At the SevenNet-0 (machine-learned potential) level, IrSb₃Se₃S₅ (space group Cm) (remark: doubtful: it includes the strain energy of another functional's geometry) shows a formation enthalpy of -0.2 eV/atom.

At the GGA-PBEsol level, Ca₂AuO₂I (space group R3̄m) shows a formation enthalpy of -2.0 eV/atom.

According to r²SCAN, Ga₂Se₃ (space group P6₁) has a formation enthalpy of -0.7 eV/atom. When Ga2Se3 (phase not stated) is measured, the formation enthalpy is -406 kJ/mol.

According to GGA-PBEsol, Pu₂Fe (space group P6̄2m) (remark: doubtful) has a formation enthalpy of -0.1 eV/atom.

At the GGA-PBEsol level, VAl₄ (space group Im3̄m) shows a formation enthalpy of 0.2 eV/atom.

According to revTPSS, Mg₂HgZn₂Te₅ (space group I4̄m2) (remark: doubtful: it includes the strain energy of another functional's geometry) has a formation enthalpy of -0.5 eV/atom.

According to PET-OMat-S (machine-learned potential), LiSr₂AgP₂ (space group Amm2) has a formation enthalpy of -0.9 eV/atom.

At the optB88-vdW level, NbWAu₈ (space group P4/m) (remark: doubtful: it includes the strain energy of another functional's geometry) shows a formation enthalpy of 0.2 eV/atom.

According to HSE, Hf₂FeIn (space group P4/mmm) has a formation enthalpy of 0.0 eV/atom.

At the GGA-PBEsol level, Rb₄In₄Po₃Te (space group Cm) shows a formation enthalpy of -0.5 eV/atom.

According to GGA-PBEsol, Ni12AlSb3 (space group P4/mmm) has a formation enthalpy of -0.3 eV/atom.

According to r²SCAN, Hf₅Ag₃ (space group P4/mmm) has a formation enthalpy of -0.1 eV/atom.